Calculated properties

PBEsol run on Sc3Co2Pd (P4/mmm), (110) surface, 8.9 Å film finished: work function = 3.88 eV
GAM run on trigonal Sr2Ni4GeSi (10-10) surface (P-3m1), 10.5 Å thick film finished: work function = 3.32 eV
r²SCAN run on rhombohedral HfTi2C2 (11-20) surface (R-3m), 7.9 Å thick film finished: work function = 3.25 eV
BEEF-vdW run on Zr4FeAg, (110)-oriented film, ~9 Å thick, outermost Zr replaced by Ti finished: work function = 3.47 eV
r2SCAN+rVV10 run on trigonal Ta2Nb2CN (11-20) surface (P3m1), 6.2 Å thick film finished: work function = 3.57 eV
HSE06 run on Zr2BN (Cmcm), (100) surface, 8.3 Å film finished: work function = 3.51 eV
r2SCAN+SOC run on monoclinic Ca3Ga4Al2 (010) surface (C2/m), 8.8 Å thick film finished: work function = 3.86 eV
rev-vdW-DF2 run on Zr3TiS8, As dopant on a S site (As_S) (next to 1 Ti and 2 Zr) in a sheet, 1 out of 24 finished: work function = 6.38 eV